DFT results

With r2SCAN, we obtain for MgRh3Ge2 (Pnma) a bulk modulus B0 of 131 GPa. Calculations on CdSc₂SeS₃ (R-3m) with r2SCAN+rVV10 yield a bulk modulus B0 of 76 GPa. Calculations on VAgAl (P4/nmm) with r2SCAN yield a bulk modulus B0 of 132 GPa. With r2SCAN, we obtain for TiPt₅Cu₄ (Cmmm) a bulk modulus B0 of 215 GPa. Calculations on In (P4132) with r2SCAN+rVV10 yield a bulk modulus B0 of 40 GPa. Measurements on In (I4/mmm) find a bulk modulus of 41.1 GPa (300 K). Calculations on Ca₂Mo₃O₈ (P-1) with r2SCAN+U+rVV10 yield a bulk modulus B0 of 128 GPa. With r2SCAN, we obtain for Hf₃Ti₅V (P-62m) a bulk modulus B0 of 103 GPa. With PBEsol, we obtain for ZrIn (Cmcm) a bulk modulus B0 of 103 GPa. Calculations on Ag₂Ta₂O₇ (Fd-3m) with r2SCAN yield a bulk modulus B0 of 155 GPa. Calculations on TaIrSi (Pnma) with r2SCAN yield a bulk modulus B0 of 279 GPa. Calculations on V2CN (P63/mmc) with r2SCAN yield a bulk modulus B0 of 329 GPa. With r2SCAN+U, we obtain for Sr₇Cu₁₆HgO₂₄ (Pmm2) a bulk modulus B0 of 101 GPa. With r2SCAN+rVV10, we obtain for Rh₄GaGeAs₂ (Pm) a bulk modulus B0 of 179 GPa. With r2SCAN+U, we obtain for cryolite-type Na3CuF6 (P21/c) a bulk modulus B0 of 55 GPa. Calculations on KPtGa₆ (P4/mmm) with r2SCAN+rVV10 yield a bulk modulus B0 of 69 GPa. With r2SCAN+D4, we obtain for Pt₃AuBi₅Te₃ (P3m1) a bulk modulus B0 of 54 GPa. With r2SCAN, we obtain for MgPt₂Ga (I4/mmm) a bulk modulus B0 of 171 GPa. Calculations on MgTiGe₃O₉ (R-3) with r2SCAN yield a bulk modulus B0 of 222 GPa. With r2SCAN, we obtain for Ga2(SeO4)3 (R-3) a bulk modulus B0 of 58 GPa. With r2SCAN, we obtain for Pa₂Ni₈CuSi (Pmmm) a bulk modulus B0 of 195 GPa. Calculations on Nb4N5 (I4/m) with PBEsol yield a bulk modulus B0 of 295 GPa. Calculations on TlGa₃(BO₃)₄ (P2/c) with r2SCAN+rVV10 yield a bulk modulus B0 of 195 GPa. With r2SCAN, we obtain for Nb₄WReB₄ (P4/m) a bulk modulus B0 of 293 GPa. Calculations on ThRuAlH₂ (P6₃/mmc) with r2SCAN yield a bulk modulus B0 of 119 GPa.